First-principles data

ScMgHfAg (#99) by r2SCAN -> colour parameter L* 81, a* coordinate in CIELAB color space 7, CIE 1976 b* coordinate -2, chroma (C*_ab) 7
CsKPdF6 (P3m1) by r2SCAN -> calculated E_g^dir 2.80 eV
Ba2SrSbO6 (Fm-3m) by r2SCAN -> magnetic moment at the O site 0.16 μ_B
Au₂HfTe₃ (#12) by r2SCAN+rVV10 -> stiffness coefficient c44 17.0 GPa, stiffness coefficient c55 24.7 GPa, stiffness coefficient c66 13.4 GPa, stiffness coefficient c15 11.3 GPa, stiffness coefficient c25 8.7 GPa, stiffness coefficient c35 9.4 GPa
vanadium fluorophosphate (#2) by r2SCAN+U -> E_hull 6 meV/atom, ρ 3.29 g cm⁻³
Sr₂Al₇Si (#115) by r2SCAN -> imaginary dielectric function ε_2 (interband only) at 3 eV 21, imaginary dielectric function ε_2 (interband only) at 5 eV 3.8
EuGa2Sb2O7 (R32) by HSE06 -> calculated band gap 1.43 eV
Ag₃Cd₂Cl₈ (#12) by r2SCAN+rVV10 -> EFG V_zz (Cd) 3.35 ×10²¹ V/m², EFG asymmetry parameter η at the Cd site 0.57
NaSrTbCl₆ (#163) by r2SCAN+rVV10 (remark: 4f levels left out) -> calculated band gap 5.67 eV
Sr3In3Ga8 (Immm) by r2SCAN -> distance between nearest gallium atoms 2.60 Å, In–Ga nearest-neighbor distance 2.82 Å, distance between nearest indium atoms 3.16 Å, Sr–Ga nearest-neighbor distance 3.30 Å
Sc4Mg3In (I4/mmm) by r2SCAN -> unscreened Drude plasma frequency ħω_p 2.44 eV, lowest plasmon energy ħω_pl 12.22 eV, plasmonic figure of merit −ε′/ε″ at 633 nm 0.14, solar absorptance at zero transmittance 44 %, light transmittance τ_v of a 10 nm layer 27 %, spectral width of the hyperbolic regime 0.00 eV
K₃LiIrO₄ (#15) by r2SCAN -> 3p-projected electron count per K site in the occupied bands 5.9, centroid of the occupied K 3p PDOS (E_VBM = 0) -13.55 eV, 5d-projected electron count per Ir site in the occupied bands 6.6, centroid of the occupied Ir 5d PDOS (E_VBM = 0) -3.75 eV, 2p-projected electron count per O site in the occupied bands 5.1, centroid of the occupied O 2p PDOS (E_VBM = 0) -2.95 eV
Ca₄IrPt (#15) by r2SCAN -> average Ca Bader charge 1.22 e, average Ir Bader charge -2.28 e, average Pt Bader charge -2.60 e
Ta₃W₂Pd (#123) by r2SCAN -> shear modulus of elasticity 63.0 GPa, Young modulus 174 GPa, Poisson's ratio ν 0.38, ρ 16.8 g cm⁻³, bulk modulus under hydrostatic loading 237 GPa, universal anisotropy index A^U 0.35
CaAu₄Ga₄ (#137) by r2SCAN -> ratio of absorption cross-section to particle volume for a small sphere suspended in water at wavelengths of 400 to 700 nm 15 μm²/μm³, ratio of absorption cross-section to particle volume for a small sphere suspended in water at wavelengths of 700 to 1350 nm 3.5 μm²/μm³
lanthanum selenate (#15) by r2SCAN -> electron DOS mass m_de 1.4 m0, CB effective density of states at 300 K 4.4e+19 cm⁻³, energy separation between the two lowest conduction bands 0.13 eV, hole mass 14 m0, valence-band density-of-states effective mass 14 m0, effective density of states in the valence band at 300 K 1.3e+21 cm⁻³
PuTaO₆ (#12) by r2SCAN+U -> 6d-projected electron count per Pu site in the occupied bands 1.5, centroid of the occupied Pu 6d PDOS (E_VBM = 0) -3.30 eV, 5f-projected electron count per Pu site in the occupied bands 4.6, centroid of the occupied Pu 5f PDOS (E_VBM = 0) -2.11 eV, 5d-projected electron count per Ta site in the occupied bands 2.2, centroid of the occupied Ta 5d PDOS (E_VBM = 0) -3.56 eV
Y₂TiPt₄Ge₃ (#115) by r2SCAN -> Y-4d N(E_F) per eV per Y atom 0.90, Ti-3d N(E_F) per eV per Ti atom 1.38, Pt-5d N(E_F) per eV per Pt atom 0.49, Ge-4s N(E_F) per eV per Ge atom 0.025, Ge-4p N(E_F) per eV per Ge atom 0.46
Mg₃Pd₂Au₂ (#12) by r2SCAN -> (ρλ)_max (worst transport axis) 11.5 ×10⁻¹⁶ Ω m²
GaZrMoO₆ (#102) by r2SCAN+U -> electron DOS mass m_de 13 m0, CB effective density of states at 300 K 1.2e+21 cm⁻³, separation between the lowest conduction band and the next one of the same spin 0.05 eV, hole mass 6.7 m0, valence-band density-of-states effective mass 9.4 m0, effective density of states in the valence band at 300 K 7.2e+20 cm⁻³
LaNiRhSbP (P4/nmm) by r2SCAN -> density of states at the Fermi level 0.40 per eV per atom
ScMgIr₂Ga₂ (#164) by r2SCAN -> calculated E_g^SOC 0.00 eV
C₁₄H₈AgN₅ (#15) by r2SCAN+rVV10 -> average volume of silver atoms by Bader partitioning 19.5 Å^3, average volume of carbon atoms by Bader partitioning 10.1 Å^3, average volume of nitrogen atoms by Bader partitioning 17.7 Å^3, average volume of hydrogen atoms by Bader partitioning 5.8 Å^3
MnFe₆Co (#166) by r2SCAN -> wavelength of the dip in reflectivity 440 nm, reflectivity at the bottom of the spectral dip 49 %
C13H12BF2N3 (P-1) by r2SCAN+rVV10 -> EFG V_zz (B) -0.45 ×10²¹ V/m², EFG asymmetry parameter η at the B site 0.07, magnitude of e²qQ/h at the B site 0.441 MHz, highest nuclear quadrupole resonance frequency of boron 0.221 MHz
Rb₂PaNp₂Se₆ (#12) by r2SCAN+rVV10 -> electron effective mass m* 2.80 m0
Rb2Eu2SbAs (P4mm) by HSE06 -> calculated band gap 1.45 eV
Mg2Ag7InSb2 (Cmmm) by r2SCAN -> 5s-projected electron count per Sb site in the occupied bands 1.8, occupied Sb 5s band centre relative to E_F -9.41 eV, 5p-projected electron count per Sb site in the occupied bands 4.3, occupied Sb 5p band centre relative to E_F -2.94 eV
CrTi4S8 (C2/m) by r2SCAN -> Ti–S nearest-neighbor distance 2.38 Å, Cr–S nearest-neighbor distance 2.43 Å
ordered YIn₀.₅Ga₄.₅ (#123) by r2SCAN -> EFG V_zz (Y) 0.46 ×10²¹ V/m², EFG asymmetry parameter η at the Y site 0.00, EFG V_zz (In) 4.17 ×10²¹ V/m², EFG asymmetry parameter η at the In site 0.00, magnitude of e²qQ/h at the In site 77.8 MHz, highest nuclear quadrupole resonance frequency of indium 13.0 MHz
LaIrB (#64) by r2SCAN -> 2p-projected electron count per B site in the occupied bands 2.4, occupied B 2p band centre relative to E_F -3.39 eV
Sc4NiCu2Ag (R-3m) by r2SCAN -> magnitude of e²qQ/h at the Cu site 0.897 MHz, highest nuclear quadrupole resonance frequency of copper 0.448 MHz, EFG V_zz (Ag) -2.31 ×10²¹ V/m², EFG asymmetry parameter η at the Ag site 0.00